Calculated properties

mBEEF gives monoclinic ordered Y2Si2.5Ge0.5 [C2/m] (remark: doubtful: it includes the strain energy of another functional's geometry) an enthalpy of mixing ΔH_mix from the Immm end members Y2Ge3 and Y2Si3 of -0.916 meV per atom.